r2SCAN predicts that Ir [R-3m] has an electron-phonon resistivity at 300 K of 9.5 μΩ cm. In experiments on Ir (Fm-3m), the resistivity is 5.3 μΩ cm (293 K).